When YTaN2O (Pnma) is calculated with r2SCAN+D3(BJ)-ATM, the heat of formation is -2.25 eV per atom.

When a nanosheet of Sn2Te2Se (R-3m) (2 layers) is calculated with r²SCAN, the work function is 4.84 eV.

When Y2Rh3Si (P63/mmc) is calculated with PBEsol, the heat of formation is -0.96 eV per atom.

We ran GAM on Co substituting for Ge in Zr3GeO8 (I-42m) (1 in 4) and found that its M_tot per cell is 5 Bohr magnetons and its maximum local spin moment is 3.066 Bohr magnetons.